DFT results

* AlVO4 [P-1]: r2SCAN lattice thermal conductivity along a at 600 K by the Boltzmann equation in r2SCAN 4.41 W/(m K), lattice thermal conductivity along b at 600 K by the Boltzmann equation in r2SCAN 4.15 W/(m K), lattice thermal conductivity along c at 600 K by the Boltzmann equation in r2SCAN 3.71 W/(m K), free path beyond which half of the heat is carried at 600 K by the Boltzmann equation in r2SCAN 28.0 nm, mean lattice thermal conductivity with one isotope of each element at 600 K by the Boltzmann equation in r2SCAN 4.14 W/(m K), share of the heat-carrying phonons' scattering that is by four-phonon collisions at 600 K by the Boltzmann equation in r2SCAN 12.7 %
* CaY2O4 [Fd-3m]: r2SCAN lattice thermal conductivity along a at 600 K by the Boltzmann equation in r2SCAN 7.68 W/(m K), lattice thermal conductivity along b at 600 K by the Boltzmann equation in r2SCAN 7.68 W/(m K), lattice thermal conductivity along c at 600 K by the Boltzmann equation in r2SCAN 7.68 W/(m K), free path beyond which half of the heat is carried at 600 K by the Boltzmann equation in r2SCAN 54.6 nm, mean lattice thermal conductivity with one isotope of each element at 600 K by the Boltzmann equation in r2SCAN 7.70 W/(m K), share of the heat-carrying phonons' scattering that is by four-phonon collisions at 600 K by the Boltzmann equation in r2SCAN 7.4 %
* Ba3Ga4O9 [P-1]: r2SCAN lattice thermal conductivity along a at 600 K by the Boltzmann equation in r2SCAN 0.87 W/(m K), lattice thermal conductivity along b at 600 K by the Boltzmann equation in r2SCAN 0.99 W/(m K), lattice thermal conductivity along c at 600 K by the Boltzmann equation in r2SCAN 1.03 W/(m K), free path beyond which half of the heat is carried at 600 K by the Boltzmann equation in r2SCAN 9.6 nm, mean lattice thermal conductivity with one isotope of each element at 600 K by the Boltzmann equation in r2SCAN 0.97 W/(m K), share of the heat-carrying phonons' scattering that is by four-phonon collisions at 600 K by the Boltzmann equation in r2SCAN 35.1 %
* MgZr2O5 [Cmcm]: r2SCAN lattice thermal conductivity along a at 600 K by the Boltzmann equation in r2SCAN 5.08 W/(m K), lattice thermal conductivity along b at 600 K by the Boltzmann equation in r2SCAN 4.01 W/(m K), lattice thermal conductivity along c at 600 K by the Boltzmann equation in r2SCAN 4.84 W/(m K), free path beyond which half of the heat is carried at 600 K by the Boltzmann equation in r2SCAN 31.6 nm, mean lattice thermal conductivity with one isotope of each element at 600 K by the Boltzmann equation in r2SCAN 4.65 W/(m K), share of the heat-carrying phonons' scattering that is by four-phonon collisions at 600 K by the Boltzmann equation in r2SCAN 13.9 %